{"compound": "MgZrIr2Sb2", "space_group": "P-4m2", "system": "(101) surface", "method": "RPBE", "DFT-RPBE adsorption energy E_ad of molecularly adsorbed CH4 [eV]": -0.11, "RPBE dissociative adsorption energy of CH4 (adjacent fragments) [eV]": -0.54}
{"compound": "half-Heusler ZrRuSb (111)", "method": "RPBE", "DFT-RPBE adsorption energy E_ad of molecularly adsorbed CH4 [eV]": -0.07, "RPBE dissociative adsorption energy of CH4 (adjacent fragments) [eV]": -0.57}